Calculated properties

With r²SCAN, we obtain for Ca$_{2}$HgAsP in Cmc2$_{1}$ a number of electrons in occupied 5d states per Hg atom of 9.9, an occupied Hg 5d band center relative to the valence band maximum of -7.50 eV, a number of electrons in occupied 4s states per As atom of 1.8, an occupied As 4s band center relative to the valence band maximum of -10.34 eV, a number of electrons in occupied 4p states per As atom of 4.7 and an occupied As 4p band center relative to the valence band maximum of -1.91 eV.

With r2SCAN+U, we obtain for Ce$_{6}$WO$_{12}$ in R$\bar{3}$ a number of electrons in occupied 5d states per Ce atom of 1.2, a band center ε_5d − E$_{F}$ of occupied Ce states of -4.76 eV, a number of electrons in occupied 4f states per Ce atom of 1.1, a band center ε_4f − E$_{F}$ of occupied Ce states of -0.76 eV, a number of electrons in occupied 5d states per W atom of 3.2 and a band center ε_5d − E$_{F}$ of occupied W states of -5.67 eV.